Calculated properties

formula	case	functional	remark	solution energy (taking up rock-salt SrO and giving off rutile TiO2) [eV per Sr]	doping-induced change in the vacuum level difference (dopant-side surface minus opposite surface) [eV]
freestanding rutile-type TiO2 (P42/mnm) nanosheet with (110) faces and a thickness of 6 cation layers	2×1 cell, bare, doped with 1 Sr for Ti and 1 O vacancy per 38 Å² cell, dopants in the outermost cation layer	LDA on r2SCAN+rVV10 geometries	not checked against measurements	-0.656	-1.07